{"compound": "Pd3AsSe", "space_group": "C2/m", "system": "(100) face, t_film = 15.3 Å", "method": "DFT (PBEsol)", "DOS near E_F (about ±0.2 eV) [states/eV per atom]": 0.495}
{"compound": "cubic Sn3Y", "system": "(111) face, t_film = 10.7 Å", "method": "r2SCAN meta-GGA", "remark": "doubtful", "DOS near E_F (about ±0.2 eV) [states/eV per atom]": 0.631}